First-principles data

Task: estimate the phonons at Γ and the response to a field (r2SCAN+rVV10) result for potassium gallium antimonide (KGaSb4) (space group Pnma) (temperature: 600, carriers: electrons, doping: 19).
Answer: relative permittivity εr (static, AMSET input) 13.7 and effective energy of the polar optical phonons 16 meV

Task: estimate the r2SCAN+U result for barium iron niobium oxide (Ba3FeNb2O9) (space group P-3m1).
Answer: net spin moment 0.00 μB per atom

Task: estimate the r2SCANh, of the electrons alone, at long wavelengths result for sodium bismuth oxide (Na7BiO6) (space group R3).
Answer: optical birefringence 0.007 and RI 1.742

Q: What does DFT (r2SCAN) give for the (01-18) surface of MgCdTe2 (space group R3m)?
A: The γ_surf is 0.33 J/m^2.

Task: estimate the anisotropic Eliashberg theory in PBEsol result for Y3In5 (space group Cmcm).
Answer: anisotropic Eliashberg Tc 0.1 K

Q: What does r2SCAN+rVV10 give for GaGe2Sb (space group I-42d)?
A: The mean free path above which phonons carry half of the heat at 300 K (Boltzmann transport, r²SCAN) is 230.8 nm and the four-phonon (4ph) share of scattering among the phonons responsible for heat transport at 300 K from the Peierls–Boltzmann equation in r2SCAN is 9.4 %.

Task: estimate the r2SCAN+rVV10 result for CuZn2AlS4 (space group I-42m).
Answer: volume per atom 18.8 Å³/atom

Q: What does DFT (r2SCAN) give for barium cadmium germanide (Ba2CdGe3) (space group C2/m)?
A: The blueshift of the highest-frequency Raman-active mode under 1% linear compression is 8.86 1/cm.